Calculated properties

formula & symmetry & functional & formation energy [eV/atom] \\
\hline
Ta5CN4 & Amm2, #38 & r²SCAN & -1.1 \\
SrSn2Sb2 & R-3m, #166 & r2SCAN+rVV10 & -0.5 \\
ZnBe4Te4S & R3m, #160 & HSE06 & -0.6 \\
CeSbNTe2 & R-3m, #166 & r²SCAN & -0.9 \\
SiB2O5 & P3_121, #152 & r²SCAN & -2.7 \\
NaPtIr2O6 & Cmmm, #65 & PBEsol & -0.9 \\
YTiO3 & Pnma, #62 & r2SCAN+U & -3.5 \\
Ti3Nb4MoC8 & P-4m2 & r²SCAN & -0.7 \\
Sr2TeF2 & I4/mmm, #139 & r²SCAN & -3.3 \\
Na3Li2Cu3Ti4O12 & C2/m, #12 & r2SCAN+U & -2.5 \\
Cu3In3Se2S4 & P-4m2, #115 & r²SCAN & -0.6 \\
BaN4 & I4/mmm, #139 & PBEsol & -0.3 \\